Computed values

Ga12Lu4Ni (space group Im-3m), DFT-r2SCAN optimised crystal structure / r2SCAN + spin-orbit coupling + Boltzmann transport with a constant mean free path (remark: not checked against measurements) / transverse orbital magnetoresistance Δρ/ρ (averaged over three axes, with field times mean free path at 100 T nm) 10 % / transverse orbital magnetoresistance Δρ/ρ (averaged over three axes, with field times mean free path at 1000 T nm) 280 % / longitudinal orbital magnetoresistance Δρ/ρ (averaged over three axes, with field times mean free path at 100 T nm) 5.8 % / longitudinal orbital magnetoresistance Δρ/ρ (averaged over three axes, with field times mean free path at 1000 T nm) 44 %